DFT results

Within DFT (r2SCAN), orthorhombic TlZr5 (space group Cmmm, no. 65) (ε_biax = +2.4% in the (010) plane, all other strains zero) is found to have a mean distance to the nearest neighbour of 3.214 Å, a shortest distance from Zr to its first shell of neighbours of 3.214 Å and a longest distance from Zr to its first shell of neighbours of 3.266 Å.